Ba₄Te₃Se [Cmmm] / r2SCAN+rVV10 / mh* (∥ c) 0.69 mₑ / hole effective mass along a 0.76 mₑ / mh* along b 0.80 mₑ
AgLaBaSe₃ [Cmcm] / r2SCAN+rVV10 / hole effective mass along a 0.73 mₑ / mh* along b 1.1 mₑ / mh* (∥ c) 1.3 mₑ
SrBa₃Si₈O₈N₈ [P1] / r²SCAN / hole effective mass at 5° from the b axis 1.9 mₑ / hole effective mass mh* at 5° from [100] 3.1 mₑ
In₂Sr₅As₆ [Pbam] / r2SCAN+rVV10 / mh* (∥ c) 0.21 mₑ / mh* along b 1.1 mₑ / hole effective mass along a 24 mₑ